{"compound": "Fe1 Mn1", "space_group": "P-6m2, #187", "system": "ordered P-6m2 structure with 56% unlike-atom pairs", "method": "HSE06 hybrid DFT", "remark": "doubtful: it includes the strain energy of another functional's geometry", "energy relative to the P-3m1 order [meV/atom]": 26.99}
{"compound": "Au1 Cu1 Ni2 Sn4", "space_group": "P-31m, #162", "method": "HSE12s", "remark": "doubtful: it includes the strain energy of another functional's geometry", "energy relative to the P-3m1 order [meV/atom]": 9.116}